Computed values

Within HSE12s, TaIr4Al5 (P4/mmm) is found to have an electronic density of states near the Fermi level (within about 0.4 eV) of 0.176 states/eV per atom.

the NiCo(10-11) surface (P-3m1) (6.2 Å thick layer) was studied in GGA-PBEsol, where its electronic density of states near the Fermi level (within about 0.2 eV) equals 1.417 states/eV per atom, its spin polarization near the Fermi level equals -77.24 % and its largest local spin magnetic moment μ<sub>spin</sub> equals 1.790 μB.

Within HSEsol, the Mn<sub>3</sub>Zr<sub>3</sub>Ge<sub>2</sub>Si(10-10) surface (P-62m) (17.0 Å thick layer) (remark: doubtful) is found to have a workfunction of 3.57 eV.

Within GGA-PBEsol, Ga<sub>3</sub>Pd<sub>2</sub>Ca<sub>3</sub>Ge (P-62m) is found to have a V/N of 20.0 A^3/atom.